{"formula": "hydroxylated α-cristobalite SiO2(101) (single silanols, 4.9 OH/nm²)", "case": "C atom (in C9H17HfN2O3; bonded to H, O and 2 C; one of 2 alike) of the adsorbed product of the step O-Hf(C5H5)(NMe2)2* + O3 → O-Hf(NMe2)2(C5H5O3)* (earlier: HfCp(NMe2)3 binds at O-H and loses NMe2 as HNMe2), adsorbate coverage of 0.61 per nm²", "xc": "HSE06 ΔSCF on r2SCAN+rVV10 geometries", "remark": "not checked against measurements; the product may have lower forms", "shift in carbon 1s binding energy from that of carbon bonded to H, 2 C and Hf in gaseous cyclopentadienyltris(dimethylamido)hafnium [eV]": 1.70}